{"compound": "NW", "space_group": "P63mc", "system": "shear strain of +1.5% between the [0001] and [1-100] directions", "method": "DFT-r2SCAN", "computed band gap Eg [eV]": 0.0}